Density, by material and method

Be3N2 (P63/mmc). Calculations give 2.7 g/cm³ with DFT (r2SCAN), 2.71 g/cm³ with r²SCANh, 2.71 g/cm³ with r²SCAN+rVV10, 2.72 g/cm³ with hybrid DFT (HSE06) and 2.66 g/cm³ with DFT (PBE). Measurements give 2.71 g/cm³ (β, hexagonal, theoretical (X-ray) density) and 2.696 g/cm³ (β, pycnometric).

Tb3Ga5O12 (Ia-3d). Calculations give 7.26 g/cm³ with DFT (r2SCAN) and 7.256 g/cm³ with DFT (PBEsol). Experiment gives 7.13 g/cm³ (theoretical density).

C15 PuCo2. Calculations give 13.2 g/cm³ with DFT (r2SCAN). In the lab it is 13.35 g/cm³ (Cu2Mg type, X-ray).

Cr5Si3 (P63/mcm). Calculations give 6.13 g/cm³ with DFT (PBEsol). Measurements give 5.71 g/cm³ (hexagonal, stabilized by C, N or O).

GeAs2Te4 (R-3m). Calculations give 6.7 g/cm³ with HSE06+D3, 6.32 g/cm³ with r²SCAN+rVV10, 6.255 g/cm³ with rev-vdW-DF2, 6.02 g/cm³ with DFT (r2SCAN) and 5.98 g/cm³ with DFT (PBE). Experiment gives 6.26 g/cm³ (trigonal, X-ray density).

ZrCl4 (P2/c). Calculations give 2.85 g/cm³ with r²SCAN+rVV10, 2.837 g/cm³ with r²SCAN+D3(BJ), 2.84 g/cm³ with optB86b-vdW, 2.74 g/cm³ with r²SCAN+D4 and 2.809 g/cm³ with PBE+D3(BJ). Experiment gives 2.8 g/cm³ (298 K).

sulfamide (O2N2H4S) (Fdd2). Calculations give 1.64 g/cm³ with DFT (PBE). Experiment gives 1.807 g/cm³.

InTeI (P21/c). Calculations give 4.51 g/cm³ with DFT (PBE), 5.25 g/cm³ with rev-vdW-DF2, 5.599 g/cm³ with r²SCAN+D3(BJ), 5.24 g/cm³ with r²SCAN+rVV10 and 5.842 g/cm³ with PBE+D3(BJ). In the lab it is 5.07 g/cm³ (monoclinic, experimental density, not X-ray).

NaNd3GeS7 (P63). Calculations give 4.7 g/cm³ with hybrid DFT (HSE06) and 4.67 g/cm³ with DFT (r2SCAN). Measurements give 4.905 g/cm³ (hexagonal, single crystal, calculated from X-ray cell).

marcasite-type FeP2. Calculations give 5.22 g/cm³ with r²SCAN+rVV10, 5.301 g/cm³ with DFT (PBEsol), 5.088 g/cm³ with DFT (PBE) and 5.19 g/cm³ with DFT (r2SCAN). In the lab it is 5.07 g/cm³ (X-ray), 5.12 g/cm³ (X-ray), 5.107 g/cm³ (loellingite, 298 K) and 5.11 g/cm³ (loellingite, 298 K).

TiAl2 (I41/amd). Calculations give 3.536 g/cm³ with DFT (PBE), 3.623 g/cm³ with DFT (PBEsol), 3.59 g/cm³ with DFT (r2SCAN), 3.62 g/cm³ with OFR2 and 3.733 g/cm³ with DFT-LDA. Measurements give 3.512 g/cm³ (X-ray density).

TbSBr (P21/c). Calculations give 5.82 g/cm³ with r²SCAN+rVV10. Measurements give 5.79 g/cm³ (monoclinic, X-ray density).

CdO (Fm-3m). Calculations give 8.18 g/cm³ with hybrid DFT (HSE06), 8.18 g/cm³ with DFT (r2SCAN), 7.797 g/cm³ with DFT (PBE), 7.805 g/cm³ with rVV10 and 8.2 g/cm³ with DFT (PBEsol). Experiment gives 8150 kg/m³, or 8.15 g/cm³ (cubic, 298 K) and 8.27 g/cm³ (halite, calculated from molar volume).

α-quartz-type GaAsO4. Calculations give 4.169 g/cm³ with DFT (PBEsol), 4.21 g/cm³ with r²SCANh, 4.34 g/cm³ with r²SCAN+rVV10 and 4.2 g/cm³ with DFT (r2SCAN). Experiment gives 4.2 g/cm³ (hexagonal).

CsCl-type CsBr. Calculations give 4.53 g/cm³ with rev-vdW-DF2, 4.61 g/cm³ with vdW-DF3-opt2, 4.367 g/cm³ with DFT (r2SCAN), 4.614 g/cm³ with DFT (PBEsol) and 4.171 g/cm³ with DFT (PBE). Experiment gives 4.43 g/cm³ (298 K) and 4.44 g/cm³ (CsCl type, 293 K).

ZrCo6Ge6 (P6/mmm). Calculations give 8.777 g/cm³ with DFT (PBEsol), 8.72 g/cm³ with DFT (r2SCAN), 8.465 g/cm³ with DFT (PBE) and 9.056 g/cm³ with DFT-LDA. Measurements give 8.45 g/cm³.